Calculated properties

Formula, Case, Theory, Remark, "IR int. loss (normalized per cell, height-matched single line) [km/mol]"
(101) surface of α-cristobalite SiO₂ with 4.9 Q³ silanols/nm², "loss peak (mostly the O-H stretch of hydrogen-bonded OH bonded to Si; the lower in wavenumber of 2 such) in the infrared difference spectrum (after less before, reacting groups only, field normal to the surface, 20 cm-1 line width) of the step In-O-H* + HfCl4 → In-O-HfCl3* + HCl (earlier: InMe3 binds at O-H and loses Me as CH4, then H2O replaces the grafted group's Me with OH, releasing CH4 (twice)), 1.6 nm² per periodic cell", r2SCAN+rVV10, not checked against measurements; the product may have lower forms, 170
pristine Ru(0001), "loss peak (mostly the antisymmetric deformation of CH3 bonded to C) in the infrared difference spectrum (after less before, reacting groups only, field normal to the surface, 20 cm-1 line width) of the step Et* → CH2=CH2* + H* (earlier: Et is adsorbed alone), 1.0 nm² per periodic cell", r2SCAN+rVV10, not checked against measurements; the product may have lower forms, 1.7